Q: What does BEEF-vdW on rescaled rev-vdW-DF2 geometries give for a layer of atomic H on the ferromagnetic Ni(111) surface (14.7 H/nm²) (remark: the same calculation in rev-vdW-DF2 missed its lab check on pure metals)?
A: The mean adsorption energy of H per atom, gas-phase ½ H2 reference, negative if exothermic is -0.33 eV.